DFT results

| Formula | Symmetry | System | Functional | Remark | Result |
|---|---|---|---|---|---|
| Li₃AgCl₄ | R3m, no. 160 | +2% (0001) biaxial strain, out-of-plane dimension fixed | GW (G0W0@HSE06) | - | calculated band gap 5.55 eV |
| nickel cyanamide (NiCN₂) | R3̄m, no. 166 | -4.5% (0001) biaxial strain, out-of-plane dimension fixed | DFT (r2SCAN) | - | net moment 0.00 μB per atom |
| SeOF2 | Pca21 | - | G0W0+BSE | - | binding energy of the lowest direct exciton 1.708 eV; energy of the lowest bright exciton 5.341 eV; refractive index at 589 nm with excitons 1.690 |
| YLaAl₂Si₂ | P3̄m1, no. 164 | - | LAK | - | density of states within about 0.2 eV of the Fermi level 0.254 states/eV per atom |
| CoGaGe | F4̄3m, no. 216 | - | DFT (r2SCAN) | - | energy of formation -0.07 eV per atom |
| Ti₂Nb₂VFe | C2/m, no. 12 | - | DFT (PBEsol) | - | volume 15.6 Å³ per atom |
| Na₂AgCl₃ | Immm, no. 71 | +2% (001) biaxial strain, out-of-plane dimension fixed | PBEsol+D3(BJ) | - | lowest optical phonon at the zone centre (negative if imaginary) 49.44 cm⁻¹ |
| MgH₄O₂Br₂ | C2/m, no. 12 | - | DFT (r2SCAN) | - | density 2.548 g/cm³; mean distance to the nearest neighbour 1.397 Å; lattice constant a 9.376 Å; lattice constant b 8.633 Å; lattice constant c 3.877 Å; β of the conventional cell 113.9 ° |
| KBeSb | P6̄m2, no. 187 | - | DFT (PBEsol) | - | elastic constant C13 6.34 GPa; elastic constant C33 48.33 GPa; elastic constant C44 14.00 GPa; Poisson's ratio (Hill average) 0.208; longitudinal speed of sound in a polycrystal 4.360 km/s; transverse speed of sound in a polycrystal 2.647 km/s |
| LaEr₂NC₂ | P3̄m1, no. 164 | - | MACE-MPA-0 (machine-learned potential) | - | lowest optical phonon at the zone centre (negative if imaginary) 28.73 cm⁻¹ |
| Cd₄SSe₂Te | P4̄m2, no. 115 | - | HISS+SOC | - | calculated smallest direct gap 1.481 eV |
| CuHf2As3 | P-4m2 | - | hybrid DFT (HSE06) | - | volume 18.1 Å³ per atom |
| ScGaAl2N4 | R3m | - | PET-OMAD-S+D3(BJ) (machine-learned potential) | - | energy of formation -1.33 eV per atom |
| VGaRu₂ | P4/mmm, no. 123 | - | MACE-MPA-0 (machine-learned potential) | - | bulk modulus 238 GPa |
| GeSiO4 | Cmmm | - | B1WC | - | calculated smallest direct gap 4.918 eV |
| Mg₃HgO₄ | P3m1, no. 156 | - | SevenNet-l3i5+D3(BJ) (machine-learned potential) | - | volume 13.4 Å³ per atom |
| Ta₃NbAs₄Se₄ | Pm, no. 6 | - | r2SCAN+rVV10 | - | volume 19.1 Å³ per atom |
| CdSc₂S₄ | P4̄2m, no. 111 | - | HSE03 | - | mean electron mass 0.39 electron masses |
| TiNbCN | Pmm2 | - | HISS | - | calculated band gap 0.00 eV |
| chalcopyrite ZnGeSb₂ | - | - | PET-OMAD-S+D3(BJ) (machine-learned potential) | - | lowest optical phonon at the zone centre (negative if imaginary) 46.12 cm⁻¹ |
| YWN₃ | R3c, no. 161 | -3% strain along [112̄0], no Poisson relaxation | DFT (r2SCAN) | without LO-TO splitting | top optical phonon 1018 cm⁻¹ |
| PbSnSeS | Pmm2, no. 25 | - | DFT (r2SCAN) | - | volume 27.4 Å³ per atom |
| RbO2Cl | Cmcm | +0.5% biaxial strain in the (001) plane | DFT (LDA) | - | calculated smallest direct gap 2.598 eV |
| W2SO5 | P4mm | +0.5% biaxial strain in the (110) plane | MACE-MPA-0 (machine-learned potential) | doubtful: it relaxed to a cell whose proportions differ from the given one's by over 8% | volume 22.9 Å³ per atom |